With HSEsol, we obtain for tetragonal Ba1 O9 Ta7 (P4/mmm) an average volume per atom of 12 Å³ per atom. Calculations on trigonal Cd6 S2 Se1 Te3 (P3m1) ([0001] axis strained uniaxially by +2%) with SevenNet-l3i5 (machine-learned potential) yield an average volume per atom of 32 Å³ per atom. Calculations on monoclinic Al2 Co1 Si2 (C2/m) with r²SCAN yield an average volume per atom of 14 Å³ per atom. Calculations on tetragonal Ni1 Pt5 Zn4 (P4/mmm) with rVV10 yield an average volume per atom of 15 Å³ per atom. With SOGGA, we obtain for rhombohedral Hg5 S1 Se1 Te3 (R3m) (-0.8% biaxial strain parallel to (0001)) an average volume per atom of 31 Å³ per atom. Calculations on orthorhombic Si2 W3 Zr1 (Fmm2) with r²SCAN yield an average volume per atom of 15 Å³ per atom. With PET-OMAD-S (machine-learned potential), we obtain for orthorhombic Al2 Ta3 Zr1 (Fmm2) an average volume per atom of 18 Å³ per atom. With HSE06+D3, we obtain for orthorhombic C1 O1 (Pnma) (P = 0.5 GPa) an average volume per atom of 20 Å³ per atom. Calculations on Li2CdGeSe3Te (Cm) with r²SCAN yield an average volume per atom of 26 Å³ per atom. Calculations on monoclinic I3 Sb1 Zn3 (Pm) with r²SCAN yield an average volume per atom of 34 Å³ per atom. Calculations on triclinic Hg1 Li2 Se3 Si1 Te1 (P1) (ordered P1 structure with 50% unlike-atom pairs) with r²SCAN yield an average volume per atom of 26 Å³ per atom. Calculations on trigonal Cd1 Pb1 Se2 (P3m1) with SevenNet-l3i5 (machine-learned potential) yield an average volume per atom of 35 Å³ per atom.